DFT results

compound & system & theory & remark & log₁₀ of the reaction probability per gas-surface collision at 300 °C, without blocking by the layer \\
\hline
dissociation of AlH(CH$_3$)$_2$* into AlH(CH$_3$)* and CH$_3$* on the Al-terminated Al$_3$Ti(110) slab precovered by N(CH$_3$)$_2$ at 3.6 per nm² & A = 1.4 nm² & harmonic transition-state theory on RPBE//rev-vdW-DF2 & the saddle has no imaginary mode on a rigid slab; the layer rearranges into a higher form than its reference, and a lower one may exist; any barrier to entering the layer is left out & -7.8 \\